B4AsN3 (P-43m) by r²SCAN → alloy formation enthalpy from the F-43m parent compounds BN and BAs 703.2 meV per atom